Computed values

Al8NbY3 [R3m, No. 160]; DFT (r2SCAN); cell volume per atom 19 Å³/atom
AuGa2Ni2 [P4/mbm, No. 127]; DFT (r2SCAN); cell volume per atom 13 Å³/atom